We ran optB88-vdW on Ba4ZnBi5 (No. 12) (remark: doubtful: the cell and its end members may not have kept one structure) and found that its Ba2Zn3–Ba2Bi3 mixing energy (Immm endmembers as reference) is -21.54 meV/atom.
We ran DFT-HSE06 on Ba4Zn5Bi (No. 12) (remark: doubtful: the cell and its end members may not have kept one structure) and found that its Ba2Zn3–Ba2Bi3 mixing energy (Immm endmembers as reference) is 9.532 meV/atom.